Calculated properties

| Formula | Symmetry | System | Theory | Remark | Result |
|---|---|---|---|---|---|
| LaAlGe | I41md | r2SCAN structure | LAK | - | ballistic-limit conductance per cross-sectional area, current crossing the (001) plane 0.0485 ×10¹⁵ S/m²; ballistic-limit conductance per cross-sectional area, current crossing the (100) plane 0.0587 ×10¹⁵ S/m²; ballistic-limit conductance per cross-sectional area, current crossing the (110) plane 0.0628 ×10¹⁵ S/m²; ballistic-limit conductance per cross-sectional area, current crossing the (101) plane 0.0586 ×10¹⁵ S/m²; ballistic-limit conductance per cross-sectional area, current crossing the (111) plane 0.0627 ×10¹⁵ S/m² |
| MnP-type nickel monosilicide | #62 | r²SCAN meta-GGA geometry, axes labelled c, a, b from longest to shortest | LAK | - | ballistic-limit conductance per cross-sectional area, current crossing the (111) plane 0.607 ×10¹⁵ S/m² |
| Ag-Au-Cd compound AgAuCd2 | #225 | r²SCAN geometry | DFT-r2SCAN | the lattice has imaginary phonons at 295 K in one or more functionals | ballistic-limit conductance per cross-sectional area, current crossing the (001) plane 0.782 ×10¹⁵ S/m²; ballistic-limit conductance per cross-sectional area, current crossing the (110) plane 0.764 ×10¹⁵ S/m²; ballistic-limit conductance per cross-sectional area, current crossing the (111) plane 0.794 ×10¹⁵ S/m² |
| Sc3MgRu2 | P4/mmm | - | TASK | not checked against measurements | ballistic-limit conductance per cross-sectional area, current crossing the (001) plane 0.510 ×10¹⁵ S/m²; ballistic-limit conductance per cross-sectional area, current crossing the (100) plane 0.523 ×10¹⁵ S/m²; ballistic-limit conductance per cross-sectional area, current crossing the (110) plane 0.598 ×10¹⁵ S/m²; ballistic-limit conductance per cross-sectional area, current crossing the (101) plane 0.565 ×10¹⁵ S/m²; ballistic-limit conductance per cross-sectional area, current crossing the (111) plane 0.612 ×10¹⁵ S/m²; orientation-averaged ballistic conductance per unit area 0.597 ×10¹⁵ S/m² |
| orthorhombic palladium monosilicide | - | - | DFT-r2SCAN | not checked against measurements | ballistic-limit conductance per cross-sectional area, current crossing the (111) plane 0.549 ×10¹⁵ S/m²; orientation-averaged ballistic conductance per unit area 0.544 ×10¹⁵ S/m² |
| NiAs-type PtPb | - | - | DFT-HSE06 | not checked against measurements | ballistic-limit conductance per cross-sectional area, current crossing the (0001) plane 0.538 ×10¹⁵ S/m²; ballistic-limit conductance per cross-sectional area, current crossing the (10-10) plane 0.820 ×10¹⁵ S/m²; ballistic-limit conductance per cross-sectional area, current crossing the (11-20) plane 0.811 ×10¹⁵ S/m²; ballistic-limit conductance per cross-sectional area, current crossing the (10-11) plane 0.724 ×10¹⁵ S/m²; orientation-averaged ballistic conductance per unit area 0.717 ×10¹⁵ S/m² |
| Sr-Sn compound SrSn4 | #63 | r²SCAN geometry, a < c < b setting | DFT-HSE06 | - | ballistic-limit conductance per cross-sectional area, current crossing the (001) plane 0.480 ×10¹⁵ S/m²; ballistic-limit conductance per cross-sectional area, current crossing the (100) plane 0.594 ×10¹⁵ S/m²; ballistic-limit conductance per cross-sectional area, current crossing the (010) plane 0.475 ×10¹⁵ S/m²; ballistic-limit conductance per cross-sectional area, current crossing the (110) plane 0.584 ×10¹⁵ S/m²; ballistic-limit conductance per cross-sectional area, current crossing the (101) plane 0.564 ×10¹⁵ S/m²; ballistic-limit conductance per cross-sectional area, current crossing the (011) plane 0.472 ×10¹⁵ S/m² |
| scandium nickel silicide (ScNiSi3) | #65 | r2SCAN-relaxed structure, c < a < b | DFT-r2SCAN | - | ballistic-limit conductance per cross-sectional area, current crossing the (001) plane 0.462 ×10¹⁵ S/m²; ballistic-limit conductance per cross-sectional area, current crossing the (100) plane 0.488 ×10¹⁵ S/m²; ballistic-limit conductance per cross-sectional area, current crossing the (010) plane 0.227 ×10¹⁵ S/m²; ballistic-limit conductance per cross-sectional area, current crossing the (110) plane 0.481 ×10¹⁵ S/m²; ballistic-limit conductance per cross-sectional area, current crossing the (101) plane 0.444 ×10¹⁵ S/m²; ballistic-limit conductance per cross-sectional area, current crossing the (011) plane 0.456 ×10¹⁵ S/m² |